DFT results

At the r2SCAN level, Mn3Fe (Amm2) shows a Mn 3d partial density of states at the Fermi level per eV per Mn atom of 0.68 and a Fe 3d partial density of states at the Fermi level per eV per Fe atom of 1.07. According to r2SCAN, tetragonal NdCo4B4 (P4_2/n, tetragonal) has a Nd 5d partial density of states at the Fermi level per eV per Nd atom of 0.34, a Co 3d partial density of states at the Fermi level per eV per Co atom of 0.68 and a B 2p partial density of states at the Fermi level per eV per B atom of 0.13. According to r²SCAN+rVV10, tetragonal Y5InSe4 (I4/m, tetragonal) has an Y 4d partial density of states at the Fermi level per eV per Y atom of 0.50, an In 5s partial density of states at the Fermi level per eV per In atom of 0.005, an In 5p partial density of states at the Fermi level per eV per In atom of 0.27 and a Se 4p partial density of states at the Fermi level per eV per Se atom of 0.061. According to r2SCAN, tetragonal Y2MgRh4Sn3 (P-4m2, tetragonal) has an Y 4d partial density of states at the Fermi level per eV per Y atom of 0.79, a Rh 4d partial density of states at the Fermi level per eV per Rh atom of 0.45, a Sn 5s partial density of states at the Fermi level per eV per Sn atom of 0.056 and a Sn 5p partial density of states at the Fermi level per eV per Sn atom of 0.42. According to r2SCAN, Zr2VMn3 (R-3m) has a Zr 4d partial density of states at the Fermi level per eV per Zr atom of 0.50, a V 3d partial density of states at the Fermi level per eV per V atom of 0.32 and a Mn 3d partial density of states at the Fermi level per eV per Mn atom of 0.37. At the r2SCAN level, NaCl-type GdN shows a Gd 5d partial density of states at the Fermi level per eV per Gd atom of 0.016, a Gd 4f partial density of states at the Fermi level per eV per Gd atom of 0.003 and a N 2p partial density of states at the Fermi level per eV per N atom of 0.038. At the r2SCAN level, monoclinic Y3Au2Al4 (C2/m, monoclinic) shows an Y 4d partial density of states at the Fermi level per eV per Y atom of 0.67, an Au 5d partial density of states at the Fermi level per eV per Au atom of 0.068 and an Al 3p partial density of states at the Fermi level per eV per Al atom of 0.20. At the r2SCAN level, tetragonal Ga2Al2Sn (P4/mbm, tetragonal) shows a Ga 4s partial density of states at the Fermi level per eV per Ga atom of 0.088, a Ga 4p partial density of states at the Fermi level per eV per Ga atom of 0.22, an Al 3p partial density of states at the Fermi level per eV per Al atom of 0.20, a Sn 5s partial density of states at the Fermi level per eV per Sn atom of 0.063 and a Sn 5p partial density of states at the Fermi level per eV per Sn atom of 0.35. According to r2SCAN, cubic PdAu (Pm-3m, cubic) has a Pd 4d partial density of states at the Fermi level per eV per Pd atom of 0.74 and an Au 5d partial density of states at the Fermi level per eV per Au atom of 0.34. At the r2SCAN level, tetragonal Sr2Rh6P5 (I4/mmm, tetragonal) shows a Sr 4d partial density of states at the Fermi level per eV per Sr atom of 0.29, a Rh 4d partial density of states at the Fermi level per eV per Rh atom of 0.42 and a P 3p partial density of states at the Fermi level per eV per P atom of 0.29. According to r2SCAN, BiScOsO6 (P-31c) has a Bi 6s partial density of states at the Fermi level per eV per Bi atom of 0.047, a Bi 6p partial density of states at the Fermi level per eV per Bi atom of 0.049, a Sc 3d partial density of states at the Fermi level per eV per Sc atom of 0.056, an Os 5d partial density of states at the Fermi level per eV per Os atom of 1.49 and an O 2p partial density of states at the Fermi level per eV per O atom of 0.30. At the r2SCAN level, monoclinic Y8PtGa2 (C2/m, monoclinic) shows an Y 4d partial density of states at the Fermi level per eV per Y atom of 0.79, a Pt 5d partial density of states at the Fermi level per eV per Pt atom of 0.19, a Ga 4s partial density of states at the Fermi level per eV per Ga atom of 0.015 and a Ga 4p partial density of states at the Fermi level per eV per Ga atom of 0.23. According to r2SCAN, triclinic Ag2Au5Zn4 (P-1, triclinic) has an Ag 4d partial density of states at the Fermi level per eV per Ag atom of 0.035, an Au 5d partial density of states at the Fermi level per eV per Au atom of 0.058 and a Zn 3d partial density of states at the Fermi level per eV per Zn atom of 0.005. According to r2SCAN, PdPt3Cu6 (P21/m) has a Pd 4d partial density of states at the Fermi level per eV per Pd atom of 0.26, a Pt 5d partial density of states at the Fermi level per eV per Pt atom of 0.48 and a Cu 3d partial density of states at the Fermi level per eV per Cu atom of 0.21. According to r2SCAN, La5Pd5Ag2 (C2/m) has a La 5d partial density of states at the Fermi level per eV per La atom of 0.86, a La 4f partial density of states at the Fermi level per eV per La atom of 0.090, a Pd 4d partial density of states at the Fermi level per eV per Pd atom of 0.11 and an Ag 4d partial density of states at the Fermi level per eV per Ag atom of 0.040. At the r²SCAN+rVV10 level, orthorhombic Ba2SnTe5 (Pnma, orthorhombic) shows a Ba 5d partial density of states at the Fermi level per eV per Ba atom of 0.028, a Sn 5s partial density of states at the Fermi level per eV per Sn atom of 0.078, a Sn 5p partial density of states at the Fermi level per eV per Sn atom of 0.010, a Te 5s partial density of states at the Fermi level per eV per Te atom of 0.002 and a Te 5p partial density of states at the Fermi level per eV per Te atom of 0.066.